Task: estimate the PBEsol result for BeAg2SiTe3Se (P1, triclinic).
Answer: V/N 26 A^3/atom

Q: What does r²SCAN give for the point defect Zn_{Co} in CoPdNi2 (P4/mmm, tetragonal) (1-in-8 replacement)?
A: The DOS near EF (about ±0.4 eV) is 1.009 states/eV per atom, the spin polarisation in the vicinity of the Fermi level is -66.91 %, the M_tot per cell is 26.44 μB and the maximum spin magnetic moment on a single atom is 2.074 μB.

Task: estimate the r2SCAN+D3(BJ) result for WSSe (Pmma, orthorhombic).
Answer: lattice parameter a 12.79 angstrom, cell length b 3.232 angstrom, cell parameter along the c axis 5.591 angstrom, crystal density 8.475 g cm⁻³, nearest-neighbor distance averaged over all atoms 2.442 angstrom and average layer spacing d_avg 6.395 angstrom

Task: estimate the PBEsol result for ZrFe4SiGe (Cmmm, orthorhombic).
Answer: mixing energy relative to ZrFe4Si2 and ZrFe4Ge2 in the P42/mnm structure 1.248 meV per atom, Voigt-Reuss-Hill Poisson ratio ν_VRH 0.296, longitudinal wave speed cL in a polycrystal 6.595 km/s, aggregate shear-wave velocity VS 3.548 km/s and Debye temperature from elastic wave velocities 507.0 K

Q: What does r²SCAN give for the neutral point defect V_{O} (site 2 of 4) in RbEuS2O8 (C2/c, monoclinic) (48-atom cell, μi = μi(pure element))?
A: The energy of formation is 2.7 eV.

Task: estimate the PBEsol result for the Co3PdNi(11-20) surface (R3m, rhombohedral) (8.9 Å slab).
Answer: total magnetic moment per atom 1.2 μ_B/atom

Q: What does BEEF-vdW give for IrRh4Al5 (P4/mmm, tetragonal)?
A: The DOS near EF (about ±0.4 eV) is 0.322 states/eV per atom.

Q: What does PBEsol give for Sn4O3Se3Te2 (Pm, monoclinic) (remark: doubtful: it includes the strain energy of another functional's geometry)?
A: The enthalpy of formation is -0.5 eV per atom.

Task: estimate the r²SCAN result for the neutral point defect Sb_{i} in YScSb2 (P-3m1, trigonal) (36-site supercell).
Answer: max. displacement of host atoms 0.361 angstrom

Task: estimate the sX-LDA result for the Sr2CeO4(100) surface (Pbam, orthorhombic) (9.1 Å slab).
Answer: computed energy band gap 3.1 eV

Task: estimate the vdW-DF-cx result for KLiHgF6 (P312, trigonal).
Answer: elastic stiffness constant C33 26.78 GPa, elastic stiffness constant C44 13.15 GPa, Voigt-Reuss-Hill Poisson ratio ν_VRH 0.348, longitudinal wave speed cL in a polycrystal 2.966 km/s, aggregate shear-wave velocity VS 1.430 km/s and Debye temperature from elastic wave velocities 187.1 K

Task: estimate the r²SCAN result for Ca2Pd6Si (R-3m).
Answer: DOS near EF (about ±0.4 eV) 0.222 states/eV per atom

Task: estimate the r²SCAN result for Zr2TiRuN4 (P21/m).
Answer: DOS near EF (about ±0.4 eV) 0.251 states/eV per atom

Task: estimate the HSE06 result for the neutral point defect N_{C} (site 2 of 2) in Nb5C4N (R-3m, rhombohedral) (40-atom cell, μi = μi(pure element)) (remark: doubtful: it includes the strain energy of another functional's geometry).
Answer: energy of formation -0.9 eV

Task: estimate the PBEsol result for a (100) film of Pd8CuIn2 (thickness t ≈ 13 Å (ordered-cell indices), Ag substitution at the outermost In sites).
Answer: nearest-neighbor distance averaged over all atoms 2.633 angstrom, vertical distance between the top and bottom atoms 12.43 angstrom and distance from a substituted site to the nearest host atom in the film 2.689 angstrom

Q: What does vdW-DF2 give for In2Ga2PSb3 (R-3m, rhombohedral)?
A: The DOS near EF (about ±0.4 eV) is 0.520 states/eV per atom.

Task: estimate the PBEsol result for the TaNbMo2(010) surface (Cmm2, orthorhombic) (11.4 Å slab).
Answer: workfunction 4.6 eV

Q: What does r²SCAN give for the point defect C_{B} (site 4 of 4) in W3CrB4 (P1, triclinic) (1-in-16 replacement)?
A: The lattice parameter a is 3.089 angstrom, the cell length b is 3.082 angstrom, the cell parameter along the c axis is 8.544 angstrom, the average distance from the dopant site to its 2 nearest neighbors is 1.807 angstrom and the atomic volume change ΔΩ/Ω0 is -0.316 %.

Q: What does PBEsol give for the point defect In_{Zn} in Zr5Zn (P4/mmm, tetragonal) (11.1% In doping)?
A: The DOS near EF (about ±0.4 eV) is 1.140 states/eV per atom.

Q: What does HSE12s+SOC give for the GaBNP(11-20) surface (P3m1, trigonal) (6.4 Å slab)?
A: The EA is 3.3 eV.

Task: estimate the PBEsol result for In10Sn4Bi (I4/m, tetragonal).
Answer: DOS near EF (about ±0.4 eV) 0.412 states/eV per atom

Task: estimate the HISS result for TiPt2Ga (Pmmn, orthorhombic).
Answer: DOS near EF (about ±0.4 eV) 0.365 states/eV per atom

Q: What does LDA+U give for U2S3OCl4 (R3m, rhombohedral)?
A: The V/N is 24 A^3/atom.

Task: estimate the HISS result for Mg2CrMn3S8 (R-3m, rhombohedral).
Answer: maximum spin magnetic moment on a single atom 2.955 μB

Task: estimate the PBEsol result for the LaNbMnGe2(100) surface (I-4m2, tetragonal) (4.0 Å slab).
Answer: surface energy γ 1.7 J/m²

Q: What does PBEsol give for the neutral point defect V_{Ta} in Ta2Pd9Zn (P4/mmm, tetragonal) (24-site supercell)?
A: The DOS near EF (about ±0.4 eV) is 0.658 states/eV per atom.

Q: What does r2SCAN+SOC give for the Ag4Cu(110) surface (I4/m, tetragonal) (13.4 Å slab) (remark: doubtful: it includes the strain energy of another functional's geometry)?
A: The surface energy γ is 1.1 J/m².

Task: estimate the HSE06 result for the Y3Cu4Zn2(010) surface (C2/m, monoclinic) (8.5 Å slab).
Answer: computed energy band gap 0.0 eV

Task: estimate the PBEsol result for the neutral point defect V_{La} (site 2 of 2) in NaLa2NbO6 (R3, rhombohedral) (30-site supercell).
Answer: M_tot per cell 3 μB and maximum spin magnetic moment on a single atom 0.511 μB

Task: estimate the SCAN0 result for Sn2CdHgSe4 (Pm, monoclinic) (remark: doubtful: it includes the strain energy of another functional's geometry).
Answer: mixing energy relative to SnHgSe2 and SnCdSe2 in the R3m structure 0.960 meV per atom

Q: What does PET-OMAD-S (machine-learned potential) give for the Zr5Rh4Cu(110) surface (P4/mmm, tetragonal) (9.3 Å slab)?
A: The surface energy γ is 1.5 J/m².

Q: What does HISS give for TaNb2Mo5C8 (Pm, monoclinic)?
A: The DOS near EF (about ±0.4 eV) is 0.374 states/eV per atom.